compound	system	functional	remark	activation energy for migration of interstitial H along [2-1-10] [eV]	activation energy for migration of interstitial H along [01-10] [eV]
H diffusion along the coincidence interface of Ru(0001) with TiN(001)	matched at 16:11 surface cells, rotated by 4.3°, TiN strained by 3.1% and -0.2%	r2SCAN	this method missed its lab check; an idealized interface	0.45	0.45